First-principles data

compound & space group & method & volume [Å³/atom] \\
\hline
ScCr2As2 & P4/nmm & r²SCAN+rVV10 & 17 \\
Y2Mg3As2N2 & R-3m & r²SCAN+rVV10 & 17 \\